We ran ωB97M-V/SMD//B3LYP-D4 on HF-induced splitting of GeH2(SiH3)-SiH3 (SiGe model cluster) at its Ge–Si bond under aqueous conditions (1 M etchant, +2 explicit H2O, direct reaction, no adduct formed) (remark: this method missed its lab check; ωB97M-V's barriers for Ge and SiGe are far above those from measured etch rates) and found that its Gibbs free energy barrier at 25 °C (largest rise from the reactants or any preceding minimum) is 190.6 kJ mol⁻¹, its log10 of the per-bond transition state theory rate in s⁻¹ at 25 °C in 1 M etchant is -20.6 and its common logarithm of the per-bond second-order rate constant k2 in L mol⁻¹ s⁻¹ (Eyring theory, 25 °C, infinite dilution) is -20.6.
We ran HSE06 (partly with r2SCAN force constants) + T-matrix and Boltzmann transport on Cu on the B site in cubic boron nitride (BN) (#216) (charge state -1, 1 unpaired electron, free-carrier scattering neglected, defect concentration 1 × 10²⁰ cm⁻³) (remark: the same calculation in r2SCAN missed its lab check on dopants that give free carriers; the defect's scattering is probably a little low; leaves out scattering by the defect's spin or reorientation; rough, as its electronic state depends on the k-points; the force constants are rough) and found that its phonon thermal conductivity at 200 K is 396 W/m-K, its phonon thermal conductivity at 400 K is 243 W/m-K and its phonon thermal conductivity at 600 K is 221 W/m-K.
When the reaction H2O2* → OOH* + H* on Pt(111) is calculated with optB88-vdW//rev-vdW-DF2 (remark: the same calculation in rev-vdW-DF2 missed its lab check), the forward activation barrier from the adsorbed reactant is 0.58 eV and the saddle-point energy with respect to the gaseous reactant is 0.06 eV.
We ran r2SCAN ΔSCF on Sn on a lattice site neighboring N on a lattice site in cubic diamond (carbon) (charge -1, atom: N with 2 C at 1.35 Å and 1 Sn at 1.84 Å, part of the defect) (remark: such values missed their lab check; one k-point can split like atoms by about 0.3 eV) and found that its ΔEB(N 1s) relative to N_C (q = +1) is -7.19 eV, its N 1s initial-state CLS vs. N_C (q = +1) is -7.72 eV and its final-state screening term in ΔEB(N 1s) relative to N_C(q = +1) is 0.53 eV.
We ran r2SCAN ΔSCF on r2SCAN+rVV10 geometries on a C atom (bonded to 3 H and N; one of 8 alike) of intact adsorbed Zr(NMe2)4 on bare β-Si3N4 (0001) surface (areal coverage of 0.67 per square nanometer) (remark: its lab check passed, but had no case like this; the surface is metastable, as it has a lower form; partly dissociated, with a bond stretched by over 18%) and found that its EB(C 1s) (adsorbate-free surface E_vac = 0, calibrated to one experimental line) is 291.27 eV.
When a single oxygen vacancy near the interface between (100)-oriented orthorhombic Hf0.5Zr0.5O2 and the amorphous Al2O3 beneath it (o-Hf0.5Zr0.5O2, 2.1 Å from interface 2, 1×Hf + 2×Zr coordination) is calculated with hybrid DFT (HSE06) (remark: one site in one model), the total spin magnetization in charge state -1 is 1 Bohr magnetons, the smallest Zr-Zr interatomic distance across the vacant site (charge state -1) is 3.26 Å and the highest Hirshfeld atomic spin density, on Zr, q = -1 is 0.27 Bohr magnetons.
We ran r2SCAN with a full core hole on an O atom (neighbours In at 2.11 Å (which has 4 O), In at 2.16 Å (5 O), In at 2.30 Å (5 O), In at 2.42 Å (6 O)) in amorphous In-Ga-Zn oxide (In:Ga:Zn = 10:1:1) (defect-free, quenched sample 6, 1 eV broadening, energy scale calibrated to ZnO's measured peak) (remark: such values missed their lab check; a learned potential made the glass) and found that its O K-edge onset energy (σ = 0.25 Mb) is 530.94 eV, its normalized first moment of the O K-edge XAS spectrum over 528–548 eV is 538.03 eV, its O K-edge NEXAFS peak position (1st of 2) is 532.8 eV and its energy position of oxygen K-edge XANES peak 2 of 2 is 538.1 eV.
When Na at an interstitial site neighboring Au on a lattice site in silicon (Si) (charge +1, spin 1/2, about Cs symmetry, nucleus: Si with 4 Si at 2.33 to 2.36 Å, 2.33 Å from the atom with the most spin, mean of 2 alike) is calculated with PBEsol on HSE06 geometries (remark: the ground state is unsure), the spin-up minus spin-down electron count in the atom's Voronoi cell is 0.033 electrons.
We ran r2SCAN on r2SCAN+rVV10 geometries on a C atom (bonded to 3 H and Si; one of 3 alike) of intact adsorbed SiHMe3 on amorphous Al2O3 surface at a coverage of 7.2 F atoms per nm² (areal coverage of 0.90 per square nanometer) (remark: one small patch, and a learned potential made the glass; the surface is metastable, as it has a lower form) and found that its ground-state Bader charge of C is -0.74 e, its final-state Bader charge of C, including the core-hole charge is -1.40 e, its adsorbate Bader electron gain in the core-hole state (overstates charge transfer) is 0.06 and its difference between the highest and lowest initial-state C 1s shifts of like atoms is 0.25 eV.
We ran RPBE//rev-vdW-DF2 on the reaction N2H4* → 2 NH2* on Ir(111) precovered with 1.9 (EtCp) per nm² (1.61 nm² of surface per periodic cell) (remark: the clean surface's cell may differ in width) and found that its transition-state energy relative to that on the clean surface, both referenced to the gas phase is 0.52 eV.
When gaseous Mo(OH)3 (name: trihydroxomolybdenum) is calculated with G0W0@ωB97X-D3(BJ)//ωB97X-D3(BJ) (remark: not checked against measurements), the vertical ionization energy from occupied level 1 (counted from the HOMO, degenerate levels as one) is 8.4 eV, the vertical ionization energy from occupied level 2 (counted from the HOMO, degenerate levels as one) is 8.4 eV, the vertical ionization energy from occupied level 3 (counted from the HOMO, degenerate levels as one) is 8.8 eV, the vertical ionization energy from occupied level 4 (counted from the HOMO, degenerate levels as one) is 11.5 eV, the vertical ionization energy from occupied level 5 (counted from the HOMO, degenerate levels as one) is 11.8 eV and the vertical ionization energy from occupied level 6 (counted from the HOMO, degenerate levels as one) is 11.9 eV.
We ran DFT (r2SCAN) on an O atom (bonded to 3 In and 1 Zn; 2.81 Å from the defect) at an O vacancy holding one H (charge -1; as H on metal; the missing O was bonded to 2 In and 2 Zn; nearest metals Zn at 1.9 Å, In at 2.2 Å, In at 2.3 Å, Zn at 2.3 Å and Zn at 3.0 Å) in amorphous indium gallium zinc oxide with an atomic ratio of In:Ga:Zn = 3:1:1 (remark: such values missed their lab check; a learned potential made the glass; it may ionize in a larger cell; metals trap two of the electrons, and in HSE06 such forms are almost never as stable as charge +1) and found that its C_Q(¹⁷O) is 3.11 MHz and its electric field gradient asymmetry parameter is 0.48.
We ran DFT (r2SCAN) on AlAs (F-43m) with S on 3.12% of the As sites (6.8×10²⁰ cm⁻³) (periodic array of neutral dopants, at the undoped r2SCAN lattice) (remark: the same calculation in HSE06 missed its lab check) and found that its [m_opt(SOC) − m_opt(no SOC)]/m_opt(no SOC) for the rigid-band pristine host with the same number of electrons is 0.0 %.
We ran r2SCAN on r2SCAN+rVV10 geometries on a surface Hf atom (bonded to 5 O and H, and to C of the adsorbate; 0.8 Å below the adsorbate-free surface's top heavy atom) beside intact adsorbed GaMe3 on clean monoclinic HfO2(001) surface (areal coverage of 0.95 per square nanometer) (remark: the surface is metastable, as it has a lower form) and found that its ground-state Bader charge of Hf is 2.56 e and its final-state Bader charge of Hf, including the core-hole charge is 2.65 e.
When Sn diffusion along the [1-210] symmetric tilt boundary with a (10-12) boundary plane in hcp Ru is calculated with RPBE (remark: the same calculation in r2SCAN missed its lab check), the energy difference between substitutional Sn and the most stable state of Sn there is 0.00 eV and the energy of substitutional Sn paired with an Ru-site vacancy, relative to the lowest-energy Sn state there is 0.88 eV.
We ran TASK on defect complex V_O + 2 H near the heterointerface of an amorphous HfO2 film on amorphous SiO2 (depth in a-HfO2 = 2.7 Å, relative to interface 1) (remark: one site in one model; shallow levels aren't counted; the passivant doesn't stay bonded at the defect) and found that its equilibrium charge state for EF = E_VBM of a-HfO2 is 4 e and its q at EF = E_CBM of amorphous HfO2 is -2 e.
We ran r2SCAN with semicore states on the 24 In atoms in amorphous In-Ga-O with In:Ga = 1:2 (quenched, defect-free, sample ID 8) (remark: such values missed their lab check, which had only other elements; a learned potential made the glass) and found that its mean abs(C_Q) of In-115 over all sites is 228 MHz, its mean abs(C_Q) of ¹¹⁵In (14 sites, In–O CN = 5) is 203 MHz and its mean abs(C_Q) of ¹¹⁵In (9 sites, In–O CN = 6) is 259 MHz.
We ran r2SCAN+rVV10 on the reaction Si-O + HBr → Si-Br + H-O of one molecule with one Si-O bond in borophosphosilicate glass with three B and two P to 14 Si (modelled as Si28B6P4O75) (at one 1.63 Å bond picked as typical, with the attacked Si bonded to 4 O, and the leaving O to 2 Si at an angle of 141° to the bond, with the molecule beside it, before it reacts) (remark: the glass is a bond-switching model) and found that its partial charge of the attacked silicon from Bader analysis is 3.28 e, its Bader charge of the leaving oxygen is -1.64 e, its Bader charge on the Br atom of the molecule is -0.20 e and its Bader charge on the transferred H atom is 0.21 e.
We ran r2SCAN-D4//ωB97X-D3(BJ) on the gas-phase protolysis SiHI2N(CH3)2 + HI → SiI3N(CH3)2 + H2 (remark: the same calculation in ωB97M-V missed its lab check on activation energies) and found that its ΔH‡ (298 K, singlet path, vs. separated reactants) is 125.2 kJ mol⁻¹.
When Ti on the Mg site neighboring Sc on the Mg site in magnesium oxide (MgO) (charge 0, spin 3/2, about C2v symmetry, nucleus: Ti with 6 O at 2.17 to 2.23 Å, part of the defect and with the most spin) is calculated with PBEsol on HSE06 geometries (remark: transition-metal guests' couplings missed their lab check; the orbital term is left out, and may be large), the ⁴⁷Ti anisotropic hyperfine coupling b (A∥ = a + 2b) is -0.86 MHz.
When Br on the F site in rhombohedral yttrium oxyfluoride is calculated with DD-RSH-CAM (remark: this charge state isn't settled), the nearest-neighbour Br–O distance, charge state +4 is 1.69 Å, the displacement of Br from the lattice site in charge state +4 is 1.38 Å, the nearest-neighbour Br–O distance, charge state +3 is 1.88 Å, the displacement of Br from the lattice site in charge state +3 is 1.76 Å, the nearest-neighbour Br–O distance, charge state +2 is 1.98 Å and the displacement of Br from the lattice site in charge state +2 is 1.98 Å.
We ran hybrid DFT (HSE06) on Ni on the Ga site in CuAu-ordered AlGaAs2 (ordered alloy) (remark: less sure for a partly filled d or f shell; this method missed its lab check) and found that its (0/-1) defect level above the top of the valence band is 0.34 eV and its (0/-1) defect level below the bottom of the conduction band is 1.50 eV.
When a Ga atom (with a share of the trapped electrons; neighbours O at 1.82, 1.84 and 1.95 Å; nearest metal In at 2.60 Å; 1.47 Å from the defect) at an O vacancy with one H 3.2 Å away (charge -1; as H on metal; the missing O was bonded to 2 In, 1 Ga and 1 Zn; the metals nearest to the vacant site are Ga at 1.5 Å, In at 1.9 Å, In at 2.1 Å, Ga at 3.7 Å and In at 3.8 Å) in amorphous indium gallium zinc oxide with an atomic ratio of In:Ga:Zn = 4:1:1 is calculated with DFT (r2SCAN) (remark: such values missed their lab check; a learned potential made the glass; it may ionize in a larger cell; metals trap two of the electrons, and in HSE06 such forms are almost never as stable as charge +1; includes a lasting rearrangement of the glass; the sign means little, as η is near 1), the NQCC C_Q for Ga-71 is -20.1 MHz and the electric field gradient asymmetry parameter is 0.92.
When N-on-O substitutional defect near the amorphous SiO2/amorphous InGaZnO4 heterointerface (depth in a-InGaZnO4 = 3.0 Å, relative to interface 1) is calculated with hybrid DFT (HSE06) (remark: one site in one model; shallow levels aren't counted; includes a wider rearrangement of the stack; a more oxidized form may be more stable), the equilibrium charge state for EF = E_VBM of a-InGaZnO4 is 5 e and the q at EF = E_CBM of amorphous InGaZnO4 is -1 e.